Computed values

With HISS, we obtain for a Si dangling bond (backed by three Si, a model of the Pb1 centre) with added F near the interface of SiO2 on Si(001) (model 2) (1.1 Å into the Si from interface 2) (remark: one site in one model; shallow levels aren't counted; a lower structure may be missing) a stable charge across the gap of Si of 0.00 e.